DFT results

crystal  space group  system  method  remark  result  lab value
diamond-cubic germanium  Fd-3m, No. 227  -  GFN1-xTB (tight binding)  -  DOS near E_F (about ±0.4 eV) 0.060 states/eV per atom; VRH shear modulus G 33.24 GPa; VRH Young's modulus 86.01 GPa; elastic stiffness c11 104.4 GPa; elastic stiffness c12 52.00 GPa; elastic stiffness c44 38.97 GPa  shear modulus = 54.5 GPa (isotropic aggregate from single-crystal elastic data), Young's modulus = 141 GPa (single crystal), C11 = 128.35 GPa (single crystal, 298 K), C12 = 49.23 GPa, C44 = 67 GPa (diamond, single crystal)
titanium tantalum carbide (TiTaC2)  R-3m, No. 166  -  PBEsol  -  DOS near E_F (about ±0.4 eV) 0.284 states/eV per atom  -
C2Hf3N2Zr  Pmm2, No. 25  O replacing N (next to 6 Hf), 25% O  MS2  -  DOS near E_F (about ±0.4 eV) 0.215 states/eV per atom  -
Cu3Sn  P63/mmc  -  LDA  -  DOS near E_F (about ±0.4 eV) 0.258 states/eV per atom  -
niobium vanadium nitride (NbVN2)  P-6m2, No. 187  -  r2SCAN  -  DOS near E_F (about ±0.4 eV) 0.184 states/eV per atom  -
VSe2  -  As substituting for Se in a sheet, 7.14% As  PW91  -  DOS near E_F (about ±0.4 eV) 0.574 states/eV per atom; spin polarization near E_F 52.14 %; total magnetic moment per cell 6.617 Bohr magnetons; maximum local spin moment 1.194 Bohr magnetons  -
strontium hafnium tantalum oxide (Sr3Hf2TaO9)  P4/mmm, No. 123  Cl replacing O (site 2 of 4), 1 in 18  PBEsol  doubtful: the average over energy may be far from the value at the Fermi level itself, and can even change the other way  DOS near E_F (about ±0.4 eV) 0.161 states/eV per atom  -
HfS3TeZr  P3m1, No. 156  neutral vacant S site (site 2 of 3), 24-atom cell  optB88-vdW  -  DOS near E_F (about ±0.4 eV) 0.357 states/eV per atom  -
Ge2Mn6Si3SnY  P-6m2, No. 187  -  PBEsol  -  DOS near E_F (about ±0.4 eV) 0.591 states/eV per atom; spin polarization near E_F 12.72 %; maximum local spin moment 1.943 Bohr magnetons  -
Ru3Ir5  Amm2  -  SCAN  -  DOS near E_F (about ±0.4 eV) 0.938 states/eV per atom  -
LaRu2P2  I4/mmm  -  PBEsol  -  DOS near E_F (about ±0.4 eV) 0.499 states/eV per atom  -
TiTaMo4 intermetallic  Amm2, No. 38  Nb replacing Ti, 1 in 6  r2SCAN  -  DOS near E_F (about ±0.4 eV) 0.653 states/eV per atom  -
PtNi3Si4  Pm  Pd substituting for Ni (site 3 of 3), 16.7% Pd  PBE  -  DOS near E_F (about ±0.4 eV) 0.313 states/eV per atom  -
zirconium niobium carbide (Zr2NbC3)  Immm, No. 71  -  LDA (VWN)  -  DOS near E_F (about ±0.4 eV) 0.272 states/eV per atom  -
AlBNSb  P3m1, No. 156  neutral vacant Al site, 36-atom cell  PBEsol  -  DOS near E_F (about ±0.4 eV) 0.103 states/eV per atom  -
hafnium tin sulfide (HfSnS4)  -  Cl replacing S (next to 2 Hf and 1 Sn) in a sheet, 4.17% Cl  PBEsol  -  DOS near E_F (about ±0.4 eV) 0.075 states/eV per atom  -
tantalum molybdenum sulfide (TaMoS4)  P-6m2, No. 187  Br replacing S (next to 3 Mo), 1 in 16  LDA  -  DOS near E_F (about ±0.4 eV) 0.397 states/eV per atom  -
cobalt nickel silicide (CoNiSi4)  P4/mmm, No. 123  -  PBE  -  DOS near E_F (about ±0.4 eV) 0.190 states/eV per atom  -
WC-type niobium mononitride  -  Ta replacing Nb, 25% Ta  r2SCAN+rVV10  -  DOS near E_F (about ±0.4 eV) 0.085 states/eV per atom  -
AgCu5Sn2  Pmm2  -  LDA  -  DOS near E_F (about ±0.4 eV) 0.247 states/eV per atom  -
C4N2Nb3Ta3  Pm, No. 6  -  r2SCAN  -  DOS near E_F (about ±0.4 eV) 0.399 states/eV per atom  -
MnCoGa2 intermetallic  I4/mmm, No. 139  neutral antisite Ga on the Mn sublattice, 32-atom cell  PBEsol  -  DOS near E_F (about ±0.4 eV) 0.646 states/eV per atom; spin polarization near E_F -1.44 %; total magnetic moment per cell 2.449 Bohr magnetons; maximum local spin moment 2.501 Bohr magnetons  -
tantalum titanium silicide (TaTi3Si4)  Pmmm, No. 47  Al replacing Si (site 1 of 2), 1 in 16  PBEsol  -  DOS near E_F (about ±0.4 eV) 0.582 states/eV per atom  -
Pt5Ga3 intermetallic  Cmmm, No. 65  Si replacing Ga (next to 2 Ga and 10 Pt), 1 in 12  vdW-DF-cx  -  DOS near E_F (about ±0.4 eV) 0.316 states/eV per atom  -